## NbTaC (No. 156), niobium-site hafnium (Hf_{Nb}), 25% Hf
DFT (PBE) results
cell parameter a: 3.143 Å
length of lattice vector c: 5.013 Å
average distance from the impurity site to the 3 nearest atoms: 2.265 Å
relative change in volume per atom: 1.640 %

## GaAl5AsP5 (Pmm2)
DFT (LDA) results
remark: doubtful: it includes the strain energy of another functional's geometry
formation enthalpy: -0.5 eV atom⁻¹

## Pb2SeTe (R-3m), (11-20) surface, 4.5 Å film
DFT (LDA) results
remark: doubtful: it includes the strain energy of another functional's geometry
E_surf: 0.4 J m-2

## cubic TiSrO3, neutral interstitial hydrogen atom (H_{i}), 40-atom cell, from the pure elements
vdW-DF-cx results
remark: doubtful: it includes the strain energy of another functional's geometry
ΔE_f: 3.3 eV

## Mo2SSeTe2 (No. 156), sulfur-site phosphorus (P_{S}), 1 in 4
PBE+D3(BJ) results
substitution energy E_sub: 1.2 eV

## ZrHf2CN2(110) (No. 107), 9.1 Å film
DFT (r2SCAN) results
work function: 2.4 eV

## hcp Au(0001), 21.9 Å film
DFT (LDA) results
mean density of states in a window of roughly ±0.2 eV centred on E_F: 0.261 states/eV per atom

## Sr2LiGe3(010) (No. 58), 11.7 Å film
DFT (PBE) results
remark: doubtful: it includes the strain energy of another functional's geometry
E_surf: 0.4 J m-2